Computed values

gallium thorium bromide (Ga2ThBr6) (Pnnm) | r²SCAN+rVV10 | electron density of states mass: 22 m_e | effective density of conduction states at 300 K: 2.6e+21 per cm³ | distance to the next conduction band: 0.00 eV | hole mass: 0.69 m_e | hole density of states mass: 0.73 m_e | effective density of valence states at 300 K: 1.6e+19 per cm³
In3O7P (R3m) | r²SCAN | electron density of states mass: 0.31 m_e | effective density of conduction states at 300 K: 4.4e+18 per cm³ | distance to the next conduction band: 4.53 eV | hole mass: 4.5 m_e | hole density of states mass: 9.1 m_e | effective density of valence states at 300 K: 6.9e+20 per cm³
barium vanadium selenide (BaVSe3) (P2_1/m) | r²SCAN+rVV10 | electron density of states mass: 1.2 m_e | effective density of conduction states at 300 K: 3.5e+19 per cm³ | distance to the next conduction band of its spin: 0.16 eV | distance to the conduction bottom of the other spin: 0.49 eV | hole mass: 8.3 m_e | hole density of states mass: 12 m_e
double perovskite NbYSr2O6 | r²SCAN | electron density of states mass: 1.0 m_e | effective density of conduction states at 300 K: 2.6e+19 per cm³ | distance to the next conduction band: 0.06 eV | hole mass: 6.7 m_e | hole density of states mass: 15 m_e | effective density of valence states at 300 K: 1.4e+21 per cm³
Sb2O3 (Pccn) | r²SCAN | electron density of states mass: 0.86 m_e | effective density of conduction states at 300 K: 2e+19 per cm³ | distance to the next conduction band: 0.00 eV | hole mass: 1.3 m_e | hole density of states mass: 1.2 m_e | effective density of valence states at 300 K: 3.2e+19 per cm³
rubidium iron fluoride (RbFeF4) (P4/mmm) | r²SCAN+U | electron density of states mass: 30 m_e | effective density of conduction states at 300 K: 4.1e+21 per cm³ | distance to the next conduction band of its spin: 0.12 eV | hole mass: 4.1 m_e | hole density of states mass: 7.8 m_e | effective density of valence states at 300 K: 5.5e+20 per cm³
rutile-type MnF2 | r²SCAN+U | electron density of states mass: 0.53 m_e | effective density of conduction states at 300 K: 9.6e+18 per cm³ | distance to the next conduction band of its spin: 1.59 eV | hole mass: 4.2 m_e | hole density of states mass: 15 m_e | effective density of valence states at 300 K: 1.5e+21 per cm³
cesium barium copper chloride (Cs2BaCu2Cl6) (C2/m) | r²SCAN+rVV10 | electron density of states mass: 0.47 m_e | effective density of conduction states at 300 K: 8.1e+18 per cm³ | distance to the next conduction band: 0.56 eV | hole mass: 8.4 m_e | hole density of states mass: 8.8 m_e | effective density of valence states at 300 K: 6.6e+20 per cm³